First-principles data

| Crystal | Space group | System | Functional | Remark | Result |
|---|---|---|---|---|---|
| MgZn4O5 | Cm, monoclinic | +1% (100) biaxial strain, out-of-plane dimension fixed | PBEsol | - | energy relative to the unstrained cell 2.058 meV/atom; mean in-plane stress, positive in tension 3.057 GPa |
| Y5Si3 | P63/mcm, hexagonal | uniaxially strained by -0.5% along [0001] | PET-OMAD-S (machine-learned potential) | - | energy relative to the unstrained cell 0.180 meV/atom; uniaxial stress, positive in tension -0.472 GPa |
| SiC7 | P-43m | +2.4% biaxial strain in the (001) plane, other dimensions held | PET-OMat-S (machine-learned potential) | - | energy relative to the unstrained cell 19.46 meV/atom; mean in-plane stress, positive in tension 17.97 GPa |
| B3 AlP | - | +2.4% (110) biaxial strain, out-of-plane dimension fixed | PBE+D3(BJ) | - | energy relative to the unstrained cell 14.83 meV/atom; mean in-plane stress, positive in tension 4.668 GPa |
| Cs4RhCuC4 | P-3m1, trigonal | (11-20) in-plane biaxial strain of +4.5% | PET-OMat-S (machine-learned potential) | - | energy relative to the unstrained cell 34.15 meV/atom; mean in-plane stress, positive in tension 3.782 GPa |
| InGaZnO4 | R3m | +0.8% uniaxial strain along [11-20] | PBE | - | energy relative to the unstrained cell 0.321 meV/atom; uniaxial stress, positive in tension 1.164 GPa |
| zinc-blende GaN | - | +2.4% (001) biaxial strain, out-of-plane dimension fixed | PBEsol | - | energy relative to the unstrained cell 15.85 meV/atom; mean in-plane stress, positive in tension 9.023 GPa |
| Mg6LuSc | P-6m2, hexagonal | sheared by +5.4% between the [11-20] and [0001] axes | PET-OMAD-S (machine-learned potential) | - | energy relative to the unstrained cell 4.520 meV/atom; shear stress 1.207 GPa |
| alpha-Al2O3 | - | (0001) in-plane biaxial strain of -1.2% | MACE-MPA-0 (machine-learned potential) | - | energy relative to the unstrained cell 4.391 meV/atom; mean in-plane stress, positive in tension -6.854 GPa |
| Ti5WC3 | Cm, monoclinic | sheared by +3.38% between the [010] and [100] axes | PET-MAD-S 1.6 (machine-learned potential) | - | energy relative to the unstrained cell 5.139 meV/atom; shear stress 3.793 GPa |
| Nb2Ru4CuAl3 | Amm2, orthorhombic | (010) in-plane biaxial strain of +0.8% | PET-MAD-S 1.6 (machine-learned potential) | - | energy relative to the unstrained cell 1.769 meV/atom; mean in-plane stress, positive in tension 2.374 GPa |
| MgCd2Te3 | P3m1 | +2.4% uniaxial strain along [11-20], other dimensions held | MACE-MPA-0 (machine-learned potential) | - | energy relative to the unstrained cell 3.295 meV/atom; uniaxial stress, positive in tension 1.207 GPa |
| In3GaTeSe3 | Cm, monoclinic | uniaxially strained by +1% along [001] | LDA | - | energy relative to the unstrained cell 0.516 meV/atom; uniaxial stress, positive in tension 0.571 GPa |
| Li3PS4 | I-42m | -1% uniaxial strain along [110] | PET-OMat-S (machine-learned potential) | - | energy relative to the unstrained cell 0.173 meV/atom; uniaxial stress, positive in tension -0.319 GPa |
| GeHf5N8 | I-4, tetragonal | +2% (001) biaxial strain, out-of-plane dimension fixed | PBE | - | energy relative to the unstrained cell 8.367 meV/atom; mean in-plane stress, positive in tension 5.250 GPa |
| KGe3P3 | Pmc21, orthorhombic | (001) in-plane biaxial strain of -1.2% | LDA | - | energy relative to the unstrained cell 1.919 meV/atom; mean in-plane stress, positive in tension -1.014 GPa |
| Li2N2S3O3 | C2, monoclinic | uniaxially strained by -1% along [100] | LDA | - | energy relative to the unstrained cell 0.251 meV/atom; uniaxial stress, positive in tension -0.660 GPa |
| hexagonal ZnTiO3 | - | (11-20) in-plane biaxial strain of +1.2% | PBEsol | - | energy relative to the unstrained cell 2.210 meV/atom; mean in-plane stress, positive in tension 3.298 GPa |
| Sn2GeSi5 | Cm | +2% uniaxial strain along [100] | MACE-MPA-0 (machine-learned potential) | - | energy relative to the unstrained cell 2.615 meV/atom; uniaxial stress, positive in tension 1.739 GPa |
| PtNi2Al3 | Fmm2, orthorhombic | uniaxially strained by -1.2% along [100] | EAM (force field) | - | energy relative to the unstrained cell 0.804 meV/atom; uniaxial stress, positive in tension -1.504 GPa |
| PtCo2Ni | P3m1, trigonal | uniaxially strained by -2.4% along [1-100] | MACE-MPA-0 (machine-learned potential) | - | energy relative to the unstrained cell 6.206 meV/atom; uniaxial stress, positive in tension -6.619 GPa |
| Ti4AlC2Sn | P-6m2, hexagonal | sheared by +4.5% between the [11-20] and [0001] axes | PET-OMat-S (machine-learned potential) | - | energy relative to the unstrained cell 9.045 meV/atom; shear stress 4.394 GPa |
| SrPbCl4 | R-3m, rhombohedral | uniaxially strained by +3% along [11-20] | PBE | - | energy relative to the unstrained cell 1.992 meV/atom; uniaxial stress, positive in tension 0.734 GPa |
| spinel MnRh2O4 | - | (001) in-plane biaxial strain of +2.4% | PBEsol | doubtful | energy relative to the unstrained cell 7.876 meV/atom |
| half-Heusler TaFeSb | F-43m, cubic | uniaxially strained by +1.5% along [110] | PBE | - | energy relative to the unstrained cell 2.547 meV/atom; uniaxial stress, positive in tension 3.152 GPa |
| Sn2Si2Ge3C | Cm, monoclinic | (100) in-plane biaxial strain of +3% | PET-OMat-S (machine-learned potential) | - | energy relative to the unstrained cell 15.04 meV/atom; mean in-plane stress, positive in tension 3.464 GPa |
| LaEuP2O8 | I-4m2, tetragonal | (110) in-plane biaxial strain of -2% | PET-OMat-S (machine-learned potential) | - | energy relative to the unstrained cell 5.226 meV/atom; mean in-plane stress, positive in tension -3.051 GPa |
| hexagonal diamond Si | P63/mmc | +3.6% biaxial strain in the (0001) plane, other dimensions held | SevenNet-0 (machine-learned potential) | - | energy relative to the unstrained cell 32.67 meV/atom; mean in-plane stress, positive in tension 6.439 GPa |
| Ag2PbAsI | P3m1, trigonal | (0001) in-plane biaxial strain of +1.5% | MACE-MPA-0 (machine-learned potential) | - | energy relative to the unstrained cell 1.920 meV/atom; mean in-plane stress, positive in tension 0.692 GPa |
| Mg3GeO4 | Cm, monoclinic | (010) in-plane biaxial strain of +3% | rev-vdW-DF2 | - | energy relative to the unstrained cell 8.344 meV/atom; mean in-plane stress, positive in tension 3.866 GPa |
| Cu3Au5 | I4/mmm, tetragonal | -2.4% [110] uniaxial strain, lateral dimensions fixed | EAM (force field) | - | energy relative to the unstrained cell 6.719 meV/atom; uniaxial stress, positive in tension -6.347 GPa |
| SnGeS2Se2 | - | 2D form, uniaxially strained by -1% along a shortest lattice vector | MACE-MPA-0 (machine-learned potential) | - | energy relative to the unstrained cell 0.685 meV/atom; uniaxial stress, positive in tension -0.573 N/m |